Simulation summary

1. PdLaSi (space group P6_3/mmc): DFT (LDA) electronic density of states near the Fermi level (within about 0.2 eV) 0.909 states/eV per atom
2. In2Se2S (space group Cm): MACE-MPA-0+D3(BJ) (machine-learned potential) (remark: without LO-TO splitting) highest-frequency Γ mode without LO–TO splitting 294 cm^-1
3. AlGaIn2As4 (space group R3m): DFT-HSE06 calculated electronic band gap 0.7 eV
4. HgBaSbH (space group P4/nmm), cell parameters taken from BaHgAsH: DFT-PBEsol nearest-neighbor distance averaged over all atoms 2.738 Å, mean bond length between the Sb site and its 4 nearest neighbours 2.895 Å
5. Sn2CuPd2 (space group P-3m1): r²SCAN+SOC electronic density of states near the Fermi level (within about 0.2 eV) 0.272 states/eV per atom
6. ZnMn2Y (space group R3m): PET-OMat-S (machine-learned potential) shear modulus (VRH average) 40.64 GPa, polycrystalline Young's modulus (Hill) 102.4 GPa, second-order elastic constant C11 140.8 GPa, second-order elastic constant C12 41.75 GPa, second-order elastic constant C13 40.97 GPa, second-order elastic constant C33 114.2 GPa
7. Cu2Rh4WMo (space group Cmmm): vdW-DF3-opt1 calculated electronic band gap 0.0 eV
8. ZnInTi2 (space group P4/mmm): DFT-PBEsol bulk modulus B 115 GPa
9. Y2TeH4 (space group R-3m): DFT-HSE06 second-order elastic constant C33 173.5 GPa, second-order elastic constant C44 47.34 GPa, ν_H 0.203, isotropic aggregate V_P 5.377 km/s, polycrystalline transverse sound velocity 3.282 km/s, Debye temperature (elastic) 451.6 K
10. Sn2SiGe3 (space group P3m1): PET-OMat-S (machine-learned potential) (remark: without LO-TO splitting) highest-frequency Γ mode without LO–TO splitting 329 cm^-1
11. AgPd2Ca2 (space group Immm): PET-OMAD-S (machine-learned potential) formation energy -0.6 eV per atom
12. BaGeSb (space group P-6m2): PET-MAD-S 1.6 (machine-learned potential) (remark: without LO-TO splitting) highest-frequency Γ mode without LO–TO splitting 146 cm^-1